cubic copper (#225), pair of substitutional ruthenium atoms on the Cu sublattice, 108-site supercell, 4.39 Å apart, on lattice sites 4.37 Å apart, sharing 2 host neighbours
functional: RPBE on rescaled r²SCAN geometries
remark: the same calculation in r2SCAN missed its lab check on indium's pairs in Cu and Ag; the interaction reaches far, so further shells and periodic images may matter
pair binding energy (positive when binding is favorable): -0.074 eV